First-principles data

According to hybrid DFT (HSE06), Al3GaSbAs3 [P3m1] (ε_biax = -1.2% in the (0001) plane) has a length of lattice vector a of 4.040 Å, a c-axis lattice parameter of 13.56 Å, a density ρ of 4.309 g/cm3, an average nearest-neighbor distance of 2.479 Å, a shortest As nearest-neighbour distance of 2.461 Å and a largest As–ligand distance in the first coordination shell of 2.472 Å.